At the r2SCAN on HSE06 geometries level, substitutional La on the Hf site (La_Hf) in ferroelectric orthorhombic hafnium oxide (charge 0, spin 1/2, about C1 symmetry, nucleus: O with 1 O at 2.08 Å and 4 Hf at 2.19 to 2.32 Å, 2.08 Å from the atom with the most spin) (remark: a lower, rearranged state exists; the electron may be partly the host's own) shows a C_Q(¹⁷O) of -5.76 MHz and a net unpaired spin inside the atomic Voronoi polyhedron of 0.372 electrons. At the r2SCAN on HSE06 geometries level, the Cu-Ca pair (Cu_i–Ca_Al) in α-alumina (space group R-3c, no. 167) (charge +1, spin 1/2, about C1 symmetry, nucleus: O with 1 Cu at 1.86 Å, 3 Al at 1.87 to 2.08 Å and 1 Ca at 2.31 Å, 1.86 Å from the atom with the most spin) shows a C_Q(¹⁷O) of -2.99 MHz and a net unpaired spin inside the atomic Voronoi polyhedron of 0.127 electrons.